Calculated properties

At the r2SCAN+rVV10 level, a short-circuited Au(001)/PbTiO₃(001)/Au(001) capacitor with a tetragonal P4mm film (17 cation planes, terminated by TiO₂, fcc Au electrodes lattice-matched to the film by strain, abrupt single-domain supercell) (remark: not checked against measurements; the electrode is strained by up to 5.7%) shows a relative change in out-of-plane lattice spacing from bulk to film center at the same in-plane lattice of -2.1 %.
According to r2SCAN+rVV10, a shorted capacitor of tetragonal (P4mm) KNbO3 (001) between TiN(001) electrodes (16 cation planes thick, ending in NbO2 below and KO above, rock-salt TiN strained to fit the film, started as one domain, polarized away from the top interface) (remark: not checked against measurements; the electrode is strained by up to 6.0%) has a relative change in out-of-plane lattice spacing from bulk to film center at the same in-plane lattice of -0.1 %.